Computed values

Task: estimate the HISS result for a Li_Ga center in gallium nitride (μ_tot(q = -1) = 1 μB, μ_tot(q = -2) = 0 μB) (remark: such values missed their lab check).
Answer: relaxation energy (charge -1, from the geometry of charge -2) 0.83 eV, Huang Rhys factor (charge -1, from the geometry of charge -2) 19, effective phonon energy (charge -1, along the -1/-2 configuration coordinate) 39 meV, relaxation energy (charge -2, from the geometry of charge -1) 0.92 eV, Huang Rhys factor (charge -2, from the geometry of charge -1) 19 and effective phonon energy (charge -2, along the -1/-2 configuration coordinate) 45 meV

Task: estimate the HISS result for a Bi_Si center in silicon (μ_tot(q = +1) = 0 μB, μ_tot(q = 0) = 1 μB) (remark: depends on the cell's size; such values missed their lab check).
Answer: relaxation energy (charge +1, from the geometry of charge 0) 0.01 eV, Huang Rhys factor (charge +1, from the geometry of charge 0) 0.29, effective phonon energy (charge +1, along the +1/0 configuration coordinate) 42 meV, relaxation energy (charge 0, from the geometry of charge +1) 0.01 eV, Huang Rhys factor (charge 0, from the geometry of charge +1) 0.27 and effective phonon energy (charge 0, along the +1/0 configuration coordinate) 39 meV

Task: estimate the HSE06 hybrid DFT result for a Mo_Ge center in germanium (μ_tot(q = 0) = 2 μB, μ_tot(q = -1) = 1 μB) (remark: the spin is unsure; such values missed their lab check).
Answer: relaxation energy (charge 0, from the geometry of charge -1) 0.06 eV, Huang Rhys factor (charge 0, from the geometry of charge -1) 3.3, effective phonon energy (charge 0, along the 0/-1 configuration coordinate) 20 meV, relaxation energy (charge -1, from the geometry of charge 0) 0.07 eV, Huang Rhys factor (charge -1, from the geometry of charge 0) 3.2 and effective phonon energy (charge -1, along the 0/-1 configuration coordinate) 20 meV

Q: What does HSE06 hybrid DFT give for a Bi_Hf center in monoclinic hafnium oxide (μ_tot(q = +1) = 0 μB, μ_tot(q = 0) = 1 μB) (remark: one charge is never the lowest (negative U); such values missed their lab check)?
A: The relaxation energy (charge +1, from the geometry of charge 0) is 1.05 eV, the Huang Rhys factor (charge +1, from the geometry of charge 0) is 18, the effective phonon energy (charge +1, along the +1/0 configuration coordinate) is 54 meV, the relaxation energy (charge 0, from the geometry of charge +1) is 1.15 eV, the Huang Rhys factor (charge 0, from the geometry of charge +1) is 20 and the effective phonon energy (charge 0, along the +1/0 configuration coordinate) is 52 meV.

Q: What does HISS give for O_i-H_i in β-silicon nitride (N↑ − N↓ equivalent to 1 μB at q = 0 and 0 μB at q = -1, higher-lying local minimum at q = -1) (remark: one charge is never the lowest (negative U); such values missed their lab check)?
A: The relaxation energy (charge 0, from the geometry of charge -1) is 1.41 eV, the Huang Rhys factor (charge 0, from the geometry of charge -1) is 27, the effective phonon energy (charge 0, along the 0/-1 configuration coordinate) is 47 meV, the relaxation energy (charge -1, from the geometry of charge 0) is 1.65 eV, the Huang Rhys factor (charge -1, from the geometry of charge 0) is 25 and the effective phonon energy (charge -1, along the 0/-1 configuration coordinate) is 62 meV.

Q: What does HSE06 hybrid DFT give for a B_i center in 4H-silicon carbide (μ_tot(q = +2) = 1 μB, μ_tot(q = +1) = 0 μB) (remark: such values missed their lab check)?
A: The relaxation energy (charge +2, from the geometry of charge +1) is 0.59 eV, the Huang Rhys factor (charge +2, from the geometry of charge +1) is 9.0, the effective phonon energy (charge +2, along the +2/+1 configuration coordinate) is 61 meV, the relaxation energy (charge +1, from the geometry of charge +2) is 0.47 eV, the Huang Rhys factor (charge +1, from the geometry of charge +2) is 6.5 and the effective phonon energy (charge +1, along the +2/+1 configuration coordinate) is 65 meV.

Q: What does HSE06 hybrid DFT give for a Se_O center in α-alumina (μ_tot(q = +4) = 0 μB, μ_tot(q = +3) = 1 μB) (remark: it has rearranged away from the named sites; one charge is never the lowest (negative U); an unsure charge correction; such values missed their lab check)?
A: The relaxation energy (charge +4, from the geometry of charge +3) is 2.11 eV, the Huang Rhys factor (charge +4, from the geometry of charge +3) is 45, the effective phonon energy (charge +4, along the +4/+3 configuration coordinate) is 42 meV, the relaxation energy (charge +3, from the geometry of charge +4) is 2.02 eV, the Huang Rhys factor (charge +3, from the geometry of charge +4) is 48 and the effective phonon energy (charge +3, along the +4/+3 configuration coordinate) is 36 meV.

Q: What does DD-r²SCAN give for an Ag_Ga center in IGZO (#10) (ordered cation arrangement, net magnetization 1 μB (q = +1), 0 μB (q = 0)) (remark: such values missed their lab check)?
A: The relaxation energy (charge +1, from the geometry of charge 0) is 0.87 eV, the Huang Rhys factor (charge +1, from the geometry of charge 0) is 39, the effective phonon energy (charge +1, along the +1/0 configuration coordinate) is 17 meV, the relaxation energy (charge 0, from the geometry of charge +1) is 1.16 eV, the Huang Rhys factor (charge 0, from the geometry of charge +1) is 44 and the effective phonon energy (charge 0, along the +1/0 configuration coordinate) is 22 meV.

Task: estimate the HSE06 hybrid DFT result for a vacancy of O in β-Ga2O3 (C2/m) (on the O site with 3 Ga neighbours at a mean 1.91 Å, net spin 0 μB at charge +2 and 1 μB at charge +1, in a metastable form at charge +2) (remark: one charge is never the lowest (negative U); from an extrapolated curve; such values missed their lab check).
Answer: relaxation energy (charge +1, from the geometry of charge +2) 2.29 eV

Task: estimate the HISS result for a P_O center in quartz (silica) (#154) (N↑ − N↓ equivalent to 1 μB at q = +2 and 2 μB at q = +1, higher-lying local minimum at q = +1) (remark: it has rearranged away from the named sites; such values missed their lab check).
Answer: relaxation energy (charge +2, from the geometry of charge +1) 1.91 eV and relaxation energy (charge +1, from the geometry of charge +2) 3.53 eV

Task: estimate the HSE06 hybrid DFT result for a Se_Si center in zinc-blende GeSi (atomically ordered alloy, net magnetization 0 μB/cell (q = +2), 1 μB/cell (q = +1)) (remark: such values missed their lab check).
Answer: relaxation energy (charge +2, from the geometry of charge +1) 0.03 eV, Huang Rhys factor (charge +2, from the geometry of charge +1) 1.2, effective phonon energy (charge +2, along the +2/+1 configuration coordinate) 26 meV, relaxation energy (charge +1, from the geometry of charge +2) 0.03 eV, Huang Rhys factor (charge +1, from the geometry of charge +2) 1.2 and effective phonon energy (charge +1, along the +2/+1 configuration coordinate) 27 meV